1. antipolar Pbca-ZrO2 with 6.25% of the host cations replaced by iron and 1.56% of the oxygen sites left vacant to compensate, zero external stress, random alloy modelled by one Zr30Fe2O63 SQS: r2SCAN+rVV10 average AIM (Bader) charge of Fe 1.86 e, average AIM (Bader) charge of Zr 2.69 e, average AIM (Bader) charge of O -1.34 e
2. monoclinic (P21/c) HfO2 with Fe on 6.25% of the cation sites and compensating vacancies on 1.56% of the O sites, stress-free, one quasi-random Hf30Fe2O63 cell: r2SCAN+rVV10 average AIM (Bader) charge of Fe 1.86 e, average AIM (Bader) charge of Hf 2.72 e, average AIM (Bader) charge of O -1.35 e